compound & case & theory & remark & segregation energy from a substitutional site in bulk NiSi (negative if bound) [eV] \\
\hline
MnP-type NiSi with Ni substituted on Si sites at the (110) twin boundary & substituting for Si 3.3 Å from the boundary plane, one antisite atom per 0.68 nm² & DFT (r2SCAN) & not checked against measurements & -0.15 \\